B2GP-PLYP-D3(BJ)//ωB97X-D3(BJ) predicts that the gas-phase reaction of Al(NH₂) with a free electron to produce Al and the NH₂⁻ anion (remark: not checked against measurements) has a reaction threshold energy from thermochemistry at 0 K of 3.68 eV. B2GP-PLYP-D3(BJ)//ωB97X-D3(BJ) gives the WBr₃⁺ + Cl + 2e⁻ channel in electron ionization of gaseous WClBr₃ (remark: not checked against measurements; a ground state's spin is unsure) a reaction threshold energy from thermochemistry at 0 K of 11.83 eV.